r2SCAN+SOC gives SnTi3 (space group Pm-3m) ((001) in-plane biaxial strain of +1.6%) (remark: doubtful: the average over energy may be far from the value at the Fermi level itself, and can even change the other way) a mean density of states in a window of roughly ±0.2 eV centred on EF of 1.232 states/eV per atom.
WC predicts that Ag7AuGa2Sb (space group Cm) (remark: doubtful: it includes the strain energy of another functional's geometry) has a formation energy of -0.01 eV/atom.
DFT-PBEsol gives Au2Ni7 (space group P-62m) a crystal density of 12.16 g/cm³, an average nearest-neighbor distance of 2.414 Å, an a-axis length of 7.024 Å, a cell length c of 2.573 Å and an average nearest-neighbor distance at the 11-coordinate Au site of 2.605 Å.
r2SCAN-L predicts that HgS4Te2Zn5 (space group R3) has a hole effective mass (harmonic mean over directions) of 0.332 m_e.
DFT (LDA) predicts that Hf2SnS4Se2 (space group P3m1) (+1.5% biaxial strain in the (0001) plane) has a cell volume per atom of 22.5 Å³ per atom.
DFT-PBEsol gives MgPdAu6 (space group I4/mmm) a frequency of the lowest Γ-point optical mode (negative values denote imaginary frequencies) of 54.74 1/cm, a reflectance R at λ = 589 nm of 60.11 %, an optical constant k at λ = 589 nm of 3.238 and an optical constant k at λ = 193 nm of 1.520.
DFT-r2SCAN gives Y6NbSe12 (space group R-3) (-3% biaxial strain in the (0001) plane) a mean density of states in a window of roughly ±0.4 eV centred on EF of 0.420 states/eV per atom, an E_strained − E_unstrained of 15.99 meV per atom and an average of the two in-plane principal stresses (tension taken as positive) of -3.194 GPa.
MACE-MPA-0 (machine-learned potential) gives AsGdOZn (space group P4/nmm) a cell volume per atom of 17.7 Å³ per atom.
PET-OMAD-S (machine-learned potential) gives BeS3SeZn3 (space group P3m1) a formation energy of -0.82 eV/atom.
EAM (force field) predicts that Al4Cu2W3 (space group C2/m) (remark: without LO-TO splitting) has a highest Γ-point phonon frequency of 287 1/cm.
DFT-r2SCAN predicts that Al3GaP7Y3 (space group R3m) has an electron effective mass m* of 1.45 m_e.
DFT-r2SCAN predicts that Ag2Al4IrPt (space group P4mm) (+1.5% strain applied along the [100] axis) has a cell length c of 14.19 Å, a crystal density of 9.717 g/cm³, an average nearest-neighbor distance of 2.686 Å, a shortest Al–X distance (X in the first shell) of 2.584 Å, a largest Al–ligand distance in the first coordination shell of 3.136 Å and an average strain perpendicular to the loading direction of -0.545 %.
TM predicts that MgPbSe4Sn2 (space group Cmmm) has a computed bandgap energy of 0.00 eV.
HSE06+D3 predicts that Al4CCl6O (space group R3m) has a computed bandgap energy of 3.44 eV.
DFT-r2SCAN gives AlGaNb6 (space group Pm-3) a formation energy of -0.24 eV/atom.
HISS gives CuNi2Zr2 (space group C2/c) a mean density of states in a window of roughly ±0.2 eV centred on EF of 0.458 states/eV per atom.